DFT results

- BaCu2BiSb (P4/nmm): r2SCAN+rVV10 absorptive part of the interband relative permittivity at 0.5 eV 40, absorptive part of the interband relative permittivity at 0.75 eV 22, absorptive part of the interband relative permittivity at 1 eV 12, absorptive part of the interband relative permittivity at 1.25 eV 6.8, absorptive part of the interband relative permittivity at 1.5 eV 5.0, absorptive part of the interband relative permittivity at 2 eV 10
- Hf5CN4 (R-3m): r2SCAN absorptive part of the interband relative permittivity at 0.5 eV 56, absorptive part of the interband relative permittivity at 0.75 eV 14, absorptive part of the interband relative permittivity at 1 eV 5.2, absorptive part of the interband relative permittivity at 1.25 eV 2.7, absorptive part of the interband relative permittivity at 1.5 eV 1.7, absorptive part of the interband relative permittivity at 2 eV 1.0
- tin triphosphide (SnP3) (R-3m): r2SCAN absorptive part of the interband relative permittivity at 0.5 eV 6.7, absorptive part of the interband relative permittivity at 0.75 eV 9.7, absorptive part of the interband relative permittivity at 1 eV 16, absorptive part of the interband relative permittivity at 1.25 eV 19, absorptive part of the interband relative permittivity at 1.5 eV 11, absorptive part of the interband relative permittivity at 2 eV 11
- CaAg2ZnGa (Imm2): r2SCAN absorptive part of the interband relative permittivity at 3 eV 4.8, absorptive part of the interband relative permittivity at 5 eV 4.4
- TmCuGe (P63/mmc): r2SCAN absorptive part of the interband relative permittivity at 3 eV 8.0, absorptive part of the interband relative permittivity at 5 eV 11
- In2Se (I41/amd): r2SCAN+rVV10 absorptive part of the interband relative permittivity at 0.5 eV 31, absorptive part of the interband relative permittivity at 0.75 eV 20, absorptive part of the interband relative permittivity at 1 eV 17, absorptive part of the interband relative permittivity at 1.25 eV 20, absorptive part of the interband relative permittivity at 1.5 eV 26, absorptive part of the interband relative permittivity at 2 eV 23
- ScAlGe2 (P4/mmm): r2SCAN absorptive part of the interband relative permittivity at 0.5 eV 67, absorptive part of the interband relative permittivity at 0.75 eV 56, absorptive part of the interband relative permittivity at 1 eV 35, absorptive part of the interband relative permittivity at 1.25 eV 34, absorptive part of the interband relative permittivity at 1.5 eV 31, absorptive part of the interband relative permittivity at 2 eV 21
- Mg4RhPtIn2 (P-6m2): r2SCAN absorptive part of the interband relative permittivity at 3 eV 9.1, absorptive part of the interband relative permittivity at 5 eV 5.5
- Nb5In (P4/mmm): r2SCAN absorptive part of the interband relative permittivity at 3 eV 16, absorptive part of the interband relative permittivity at 5 eV 15
- Zn4GaAl7 (P-3m1): r2SCAN absorptive part of the interband relative permittivity at 0.5 eV 209, absorptive part of the interband relative permittivity at 0.75 eV 79, absorptive part of the interband relative permittivity at 1 eV 48, absorptive part of the interband relative permittivity at 1.25 eV 39, absorptive part of the interband relative permittivity at 1.5 eV 33, absorptive part of the interband relative permittivity at 2 eV 28
- Sc2Pt2GeSi3 (Cm): r2SCAN absorptive part of the interband relative permittivity at 0.5 eV 25, absorptive part of the interband relative permittivity at 0.75 eV 25, absorptive part of the interband relative permittivity at 1 eV 31, absorptive part of the interband relative permittivity at 1.25 eV 29, absorptive part of the interband relative permittivity at 1.5 eV 27, absorptive part of the interband relative permittivity at 2 eV 23
- MgBi2 (C2/m): r2SCAN+rVV10 absorptive part of the interband relative permittivity at 3 eV 14, absorptive part of the interband relative permittivity at 5 eV 5.7
- SrAl2Sn2 (I4/mmm): r2SCAN absorptive part of the interband relative permittivity at 3 eV 23, absorptive part of the interband relative permittivity at 5 eV 4.1
- Nb5Cr4Fe (P4/mmm): r2SCAN absorptive part of the interband relative permittivity at 0.5 eV 69, absorptive part of the interband relative permittivity at 0.75 eV 33, absorptive part of the interband relative permittivity at 1 eV 28, absorptive part of the interband relative permittivity at 1.25 eV 28, absorptive part of the interband relative permittivity at 1.5 eV 26, absorptive part of the interband relative permittivity at 2 eV 33
- Y2Sn3Sb (I41/amd): r2SCAN absorptive part of the interband relative permittivity at 0.5 eV 86, absorptive part of the interband relative permittivity at 0.75 eV 51, absorptive part of the interband relative permittivity at 1 eV 35, absorptive part of the interband relative permittivity at 1.25 eV 31, absorptive part of the interband relative permittivity at 1.5 eV 24, absorptive part of the interband relative permittivity at 2 eV 17
- La2NiPdN (P4/mmm): r2SCAN absorptive part of the interband relative permittivity at 0.5 eV 22, absorptive part of the interband relative permittivity at 0.75 eV 20, absorptive part of the interband relative permittivity at 1 eV 14, absorptive part of the interband relative permittivity at 1.25 eV 12, absorptive part of the interband relative permittivity at 1.5 eV 15, absorptive part of the interband relative permittivity at 2 eV 19